{"formula": "FeCr2O4", "sg": "I41/amd", "xc": "spin-polarised G₀W₀@HSE06", "separation between the conduction band edge and the lowest unoccupied d level in G₀W₀ starting from HSE06 [eV]": 0.00}
{"formula": "Sr2La2CoW2O12", "sg": "R-3m", "xc": "spin-polarised G₀W₀@HSE06", "separation between the conduction band edge and the lowest unoccupied d level in G₀W₀ starting from HSE06 [eV]": 0.00}
{"formula": "tetragonal perovskite PbVO3", "xc": "spin-polarised G₀W₀@HSE06", "separation between the conduction band edge and the lowest unoccupied d level in G₀W₀ starting from HSE06 [eV]": 0.00}
{"formula": "LaCuO3", "sg": "Pm-3m", "xc": "spin-polarised G₀W₀@HSE06", "separation between the conduction band edge and the lowest unoccupied d level in G₀W₀ starting from HSE06 [eV]": 0.00}
{"formula": "ZnNi4O8", "sg": "R-3m", "xc": "spin-polarised G₀W₀@HSE06", "separation between the conduction band edge and the lowest unoccupied d level in G₀W₀ starting from HSE06 [eV]": 0.00}
{"formula": "SrCo4O8 (strontium cobalt oxide)", "sg": "C2/m", "xc": "spin-polarised G₀W₀@HSE06", "separation between the conduction band edge and the lowest unoccupied d level in G₀W₀ starting from HSE06 [eV]": 0.00}
{"formula": "Li3CrO4 (lithium chromium oxide)", "sg": "Pmn21", "xc": "spin-polarised G₀W₀@HSE06", "separation between the conduction band edge and the lowest unoccupied d level in G₀W₀ starting from HSE06 [eV]": 0.00}
{"formula": "calcite-type VBO3", "sg": "R-3c", "xc": "spin-polarised G₀W₀@HSE06", "separation between the conduction band edge and the lowest unoccupied d level in G₀W₀ starting from HSE06 [eV]": 0.00}
{"formula": "MnVO4 (manganese vanadium oxide)", "sg": "Imma", "xc": "spin-polarised G₀W₀@HSE06", "separation between the conduction band edge and the lowest unoccupied d level in G₀W₀ starting from HSE06 [eV]": 0.00}
{"formula": "MnSnF6 (manganese tin fluoride)", "sg": "R-3", "case": "start: HSE06", "xc": "spin-polarised G₀W₀@HSE06", "separation between the conduction band edge and the lowest unoccupied d level in G₀W₀ starting from HSE06 [eV]": 4.21}
{"formula": "gamma-Cu2V2O7", "xc": "spin-polarised G₀W₀@HSE06", "separation between the conduction band edge and the lowest unoccupied d level in G₀W₀ starting from HSE06 [eV]": 0.00}
{"formula": "CaV2O5 (calcium vanadium oxide)", "sg": "Pmmn", "xc": "spin-polarised G₀W₀@HSE06", "separation between the conduction band edge and the lowest unoccupied d level in G₀W₀ starting from HSE06 [eV]": 0.00}